Calculated properties

| Formula | Space group | Theory | Remark | Result |
|---|---|---|---|---|
| InGa2Al2P5 | Imm2 | M06-HF | - | calculated band-gap energy 5.89 eV |
| Ti₄MoSi₃ | Cmmm, No. 65 | LDA | doubtful: it includes the strain energy of another functional's geometry | E_f -0.60 eV atom⁻¹ |